{"formula": "aqueous Zn-Te scission with OH⁻ as the etching species (Zn(OH)(H₂O)₂-TeH cluster for ZnTe)", "case": "3 extra explicit H2O, [etchant] = 1 M, hydrolysis pathway", "xc": "ωB97M-V/SMD//B3LYP-D4", "remark": "this method missed its lab check; the metal has fewer neighbors than in many solids, so may react far more easily than its film; the metal may hold too few waters; ωB97M-V's barriers on metals are below measured ones", "gas-phase electronic contribution to ΔG‡ at 25 °C [kJ/mol]": 79.2, "continuum solvation term of the activation Gibbs energy ΔG‡ at 25 °C [kJ/mol]": -41.3, "ZPE contribution to ΔG‡ at 25 °C [kJ/mol]": -1.2, "thermal enthalpy component of the free energy barrier at 25 °C [kJ/mol]": -0.5, "entropy correction (-TΔS) to the Gibbs activation energy at 25 °C [kJ/mol]": 0.9}
{"formula": "F⁻-induced Si–O bond scission of Si(OH)₃-OH in water", "case": "explicit solvation by 4 further H2O, 1 mol dm⁻³ etchant, by an associative mechanism", "xc": "ωB97M-V/SMD//B3LYP-D4", "remark": "this method missed its lab check", "gas-phase electronic contribution to ΔG‡ at 25 °C [kJ/mol]": -67.1, "continuum solvation term of the activation Gibbs energy ΔG‡ at 25 °C [kJ/mol]": 71.1, "ZPE contribution to ΔG‡ at 25 °C [kJ/mol]": 8.5, "thermal enthalpy component of the free energy barrier at 25 °C [kJ/mol]": -5.5, "entropy correction (-TΔS) to the Gibbs activation energy at 25 °C [kJ/mol]": 64.0}
{"formula": "the aqueous cleavage of the Si-Si bond of Si(SiH3)2F-SiH3 (a cluster model of silicon) by HF with H3O⁺", "case": "3 further explicit waters, etchant at 1 mol/L, its parts already together, associative path", "xc": "ωB97M-V/SMD//B3LYP-D4", "remark": "this method missed its lab check", "gas-phase electronic contribution to ΔG‡ at 25 °C [kJ/mol]": 177.4, "continuum solvation term of the activation Gibbs energy ΔG‡ at 25 °C [kJ/mol]": -114.0, "ZPE contribution to ΔG‡ at 25 °C [kJ/mol]": 7.4, "thermal enthalpy component of the free energy barrier at 25 °C [kJ/mol]": -0.8, "entropy correction (-TΔS) to the Gibbs activation energy at 25 °C [kJ/mol]": 56.4}
{"formula": "aqueous oxidation of the Si-H bond of Si(OSiH₃)(SiH₃)₂-H (a cluster model of silicon's native oxide) by ClO⁻", "case": "3 additional explicit water molecules, 1 M etchant, stepwise oxidation", "xc": "ωB97M-V/SMD//B3LYP-D4", "remark": "this method missed its lab check; only the oxidant's O transfer was searched, and its Cl transfer may be much faster", "gas-phase electronic contribution to ΔG‡ at 25 °C [kJ/mol]": -61.3, "continuum solvation term of the activation Gibbs energy ΔG‡ at 25 °C [kJ/mol]": 54.5, "ZPE contribution to ΔG‡ at 25 °C [kJ/mol]": 8.7, "thermal enthalpy component of the free energy barrier at 25 °C [kJ/mol]": -3.5, "entropy correction (-TΔS) to the Gibbs activation energy at 25 °C [kJ/mol]": 66.6}
{"formula": "the aqueous cleavage of the Ge-Si bond of GeH2(SiH3)-SiH3 (a cluster model of SiGe) by OH⁻", "case": "1 further explicit water, etchant at 1 mol/L, direct path with no adduct", "xc": "ωB97M-V/SMD//B3LYP-D4", "remark": "this method missed its lab check; with so few waters the barrier may be far off; ωB97M-V's barriers for Ge and SiGe are far above those from measured etch rates", "gas-phase electronic contribution to ΔG‡ at 25 °C [kJ/mol]": -55.5, "continuum solvation term of the activation Gibbs energy ΔG‡ at 25 °C [kJ/mol]": 121.9, "ZPE contribution to ΔG‡ at 25 °C [kJ/mol]": -7.6, "thermal enthalpy component of the free energy barrier at 25 °C [kJ/mol]": 1.6, "entropy correction (-TΔS) to the Gibbs activation energy at 25 °C [kJ/mol]": 36.2}
{"formula": "the aqueous cleavage of the Si-O bond of Si(OH)3-OH by OH⁻", "case": "1 further explicit water, etchant at 1 mol/L, associative path", "xc": "ωB97M-V/SMD//B3LYP-D4", "remark": "this method missed its lab check; with so few waters the barrier may be far off", "gas-phase electronic contribution to ΔG‡ at 25 °C [kJ/mol]": 19.9, "continuum solvation term of the activation Gibbs energy ΔG‡ at 25 °C [kJ/mol]": 25.9, "ZPE contribution to ΔG‡ at 25 °C [kJ/mol]": -2.1, "thermal enthalpy component of the free energy barrier at 25 °C [kJ/mol]": -2.8, "entropy correction (-TΔS) to the Gibbs activation energy at 25 °C [kJ/mol]": 7.0}
{"formula": "aqueous Si-O bond cleavage by H₃PO₄ in the silylated oxide or low-k film cluster model Si(CH₂Cl)(CH₃)₂-OSiH₃", "case": "3 extra explicit H2O, [etchant] = 1 M, direct route, no adduct", "xc": "ωB97M-V/SMD//B3LYP-D4", "remark": "this method missed its lab check", "gas-phase electronic contribution to ΔG‡ at 25 °C [kJ/mol]": -43.6, "continuum solvation term of the activation Gibbs energy ΔG‡ at 25 °C [kJ/mol]": 83.2, "ZPE contribution to ΔG‡ at 25 °C [kJ/mol]": 3.0, "thermal enthalpy component of the free energy barrier at 25 °C [kJ/mol]": -2.3, "entropy correction (-TΔS) to the Gibbs activation energy at 25 °C [kJ/mol]": 62.8}
{"formula": "Ta-O bond breaking by H₃PO₄(aq) in Ta₂O₅ modeled as a TaO(OH)₂-OTaO(OH)₂ cluster", "case": "1 further explicit water, etchant at 1 M, pathway in which the metal is attacked first by the new group", "xc": "ωB97M-V/SMD//B3LYP-D4", "remark": "this method missed its lab check; the metal has fewer neighbors than in many solids, so may react far more easily than its film; the metal may hold too few waters; ωB97M-V's barriers on metals are below measured ones; forms with a further bridge, which can be much lower, were left out", "gas-phase electronic contribution to ΔG‡ at 25 °C [kJ/mol]": 98.7, "continuum solvation term of the activation Gibbs energy ΔG‡ at 25 °C [kJ/mol]": -34.1, "ZPE contribution to ΔG‡ at 25 °C [kJ/mol]": -1.3, "thermal enthalpy component of the free energy barrier at 25 °C [kJ/mol]": -2.3, "entropy correction (-TΔS) to the Gibbs activation energy at 25 °C [kJ/mol]": 3.4}
{"formula": "Zn–Te bond oxidation in Zn(OH)(H₂O)₂-TeH (ZnTe cluster model) by aqueous Br₂", "case": "3 additional explicit water molecules, 1 M etchant, stepwise oxidation", "xc": "ωB97M-V/SMD//B3LYP-D4", "remark": "this method missed its lab check; the metal has fewer neighbors than in many solids, so may react far more easily than its film; the metal may hold too few waters; ωB97M-V's barriers on metals are below measured ones", "gas-phase electronic contribution to ΔG‡ at 25 °C [kJ/mol]": -161.0, "continuum solvation term of the activation Gibbs energy ΔG‡ at 25 °C [kJ/mol]": 97.6, "ZPE contribution to ΔG‡ at 25 °C [kJ/mol]": 11.3, "thermal enthalpy component of the free energy barrier at 25 °C [kJ/mol]": -7.6, "entropy correction (-TΔS) to the Gibbs activation energy at 25 °C [kJ/mol]": 74.9}
{"formula": "the aqueous cleavage of the Si-N bond of Si(SiH3)2(NH2)-NHSiH3 (a cluster model of silicon-rich nitride) by HF", "case": "3 further explicit waters, etchant at 1 mol/L, associative path", "xc": "ωB97M-V/SMD//B3LYP-D4", "remark": "this method missed its lab check; probably overstates the barrier, as another protonated group would leave first; a lower path may exist; ωB97M-V's Si-N barriers are far below those from measured etch rates", "gas-phase electronic contribution to ΔG‡ at 25 °C [kJ/mol]": 65.4, "continuum solvation term of the activation Gibbs energy ΔG‡ at 25 °C [kJ/mol]": 14.4, "ZPE contribution to ΔG‡ at 25 °C [kJ/mol]": -11.2, "thermal enthalpy component of the free energy barrier at 25 °C [kJ/mol]": -4.1, "entropy correction (-TΔS) to the Gibbs activation energy at 25 °C [kJ/mol]": 7.5}
{"formula": "the aqueous cleavage of the Ti-O bond of Ti(OH)3-OTi(OH)3 (a cluster model of TiO2) by HF2⁻", "case": "4 further explicit waters, etchant at 1 mol/L, a path on which the metal first binds the new group", "xc": "ωB97M-V/SMD//B3LYP-D4", "remark": "this method missed its lab check; the metal has fewer neighbors than in many solids, so may react far more easily than its film; the metal may hold too few waters; ωB97M-V's barriers on metals are below measured ones; forms with a further bridge, which can be much lower, were left out", "gas-phase electronic contribution to ΔG‡ at 25 °C [kJ/mol]": 164.9, "continuum solvation term of the activation Gibbs energy ΔG‡ at 25 °C [kJ/mol]": -124.9, "ZPE contribution to ΔG‡ at 25 °C [kJ/mol]": -3.2, "thermal enthalpy component of the free energy barrier at 25 °C [kJ/mol]": -3.1, "entropy correction (-TΔS) to the Gibbs activation energy at 25 °C [kJ/mol]": 7.3}
{"formula": "aqueous cleavage of the Si-O bond of Si(OH)2-O in the ring Si(OH)2O(SiH2O) (a cluster model of strained SiO2) by OH⁻ with N(CH3)4⁺", "case": "1 M pre-complexed etchant, +3 explicit H2O, associative route", "xc": "ωB97M-V/SMD//B3LYP-D4", "remark": "this method missed its lab check", "gas-phase electronic contribution to ΔG‡ at 25 °C [kJ/mol]": 70.9, "continuum solvation term of the activation Gibbs energy ΔG‡ at 25 °C [kJ/mol]": -24.7, "ZPE contribution to ΔG‡ at 25 °C [kJ/mol]": -11.7, "thermal enthalpy component of the free energy barrier at 25 °C [kJ/mol]": -2.8, "entropy correction (-TΔS) to the Gibbs activation energy at 25 °C [kJ/mol]": 5.6}
{"formula": "Si-N cleavage reaction in silicon nitride wet etching by aqueous HF₂⁻ (model cluster SiF₃-N(SiH₃)₂)", "case": "explicit solvation by 4 further H2O, 1 mol dm⁻³ etchant, by an associative mechanism", "xc": "ωB97M-V/SMD//B3LYP-D4", "remark": "this method missed its lab check; ωB97M-V's Si-N barriers are far below those from measured etch rates", "gas-phase electronic contribution to ΔG‡ at 25 °C [kJ/mol]": 76.1, "continuum solvation term of the activation Gibbs energy ΔG‡ at 25 °C [kJ/mol]": -50.1, "ZPE contribution to ΔG‡ at 25 °C [kJ/mol]": -2.1, "thermal enthalpy component of the free energy barrier at 25 °C [kJ/mol]": -2.7, "entropy correction (-TΔS) to the Gibbs activation energy at 25 °C [kJ/mol]": 7.6}
{"formula": "Al-N bond breaking by acid hydrolysis (H₃O⁺, aqueous) in the AlF₂(H₂O)-NHAl(OH)₂(H₂O) cluster model of AlN", "case": "3 extra explicit H2O, [etchant] = 1 M, hydrolysis pathway", "xc": "ωB97M-V/SMD//B3LYP-D4", "remark": "this method missed its lab check; the metal has fewer neighbors than in many solids, so may react far more easily than its film; the metal may hold too few waters; ωB97M-V's barriers on metals are below measured ones; forms with a further bridge, which can be much lower, were left out", "gas-phase electronic contribution to ΔG‡ at 25 °C [kJ/mol]": 187.1, "continuum solvation term of the activation Gibbs energy ΔG‡ at 25 °C [kJ/mol]": -111.6, "ZPE contribution to ΔG‡ at 25 °C [kJ/mol]": -10.6, "thermal enthalpy component of the free energy barrier at 25 °C [kJ/mol]": 1.5, "entropy correction (-TΔS) to the Gibbs activation energy at 25 °C [kJ/mol]": -3.9}
{"formula": "Si–Ge bond oxidation in Si(GeH₃)(SiH₃)(OH)-GeH₃ (SiGe cluster model) by aqueous H₂O₂", "case": "3 additional explicit water molecules, 1 M etchant, stepwise oxidation", "xc": "ωB97M-V/SMD//B3LYP-D4", "remark": "this method missed its lab check; ωB97M-V's barriers for Ge and SiGe are far above those from measured etch rates", "gas-phase electronic contribution to ΔG‡ at 25 °C [kJ/mol]": 7.8, "continuum solvation term of the activation Gibbs energy ΔG‡ at 25 °C [kJ/mol]": 34.7, "ZPE contribution to ΔG‡ at 25 °C [kJ/mol]": -4.9, "thermal enthalpy component of the free energy barrier at 25 °C [kJ/mol]": -3.2, "entropy correction (-TΔS) to the Gibbs activation energy at 25 °C [kJ/mol]": 60.8}